Within r²SCAN, a Pd(i) center in zinc-blende silicon carbide is found to have a nearest-neighbour distance dNN of Pd (neighbour: C), charge +2 of 1.88 Å, a nearest-neighbour distance dNN of Pd (neighbour: C), charge +1 of 1.98 Å and a nearest-neighbour distance dNN of Pd (neighbour: C), charge 0 of 2.08 Å.